Simulation summary

DyFe2Si2 [I4/mmm, No. 139] / r2SCAN / L* value 73 / CIE 1976 a* coordinate 0.00 / CIELAB b* 6 / C*_ab 6
Ba3Cu2O4F2 [I4/mmm, No. 139] / r2SCAN+U / unsigned quadrupole coupling constant (QCC) of O 7.60 MHz / position of the highest-frequency peak in the oxygen NQR spectrum 2.19 MHz / zz component of the F electric-field-gradient tensor in its principal axis system -0.37 ×10²¹ V/m² / EFG asymmetry parameter η at the F site 0.00
C6H10ClN3 [C2/c, No. 15] / r2SCAN+SOC / r2SCAN band gap with spin-orbit coupling 3.24 eV
K2HgPo [Fm-3m, No. 225] / r2SCAN+rVV10 / K–Hg nearest-neighbor distance 3.60 Å / K–Po nearest-neighbor distance 3.60 Å
Rb3LiMn2Cl8 [P-3m1, No. 164] / HSE06 / theoretical minimum direct band gap 5.39 eV
Y3Co2Pt [P4/mmm] / r2SCAN / local magnetic moment on Co 1.44 μ_B
Mg14VSn [Amm2, No. 38] / r2SCAN / V 3d orbital occupancy per atom 4.1 / centroid of the occupied V 3d PDOS (E_F = 0) -1.25 eV / Sn 5s orbital occupancy per atom 1.8 / centroid of the occupied Sn 5s PDOS (E_F = 0) -7.69 eV / Sn 5p orbital occupancy per atom 4.0 / centroid of the occupied Sn 5p PDOS (E_F = 0) -3.03 eV
Ca2Ag2Zn15 [R-3m, No. 166] / r2SCAN / unscreened plasma frequency 5.10 eV / Fermi velocity v_F (rms) 7.27 ×10⁵ m/s / product of electrical resistivity ρ and carrier mean free path λ 15.0 ×10⁻¹⁶ Ω m² / min. plasma freq. 4.56 eV / largest principal plasma frequency 6.04 eV / resistivity × MFP along the best axis 11.4 ×10⁻¹⁶ Ω m²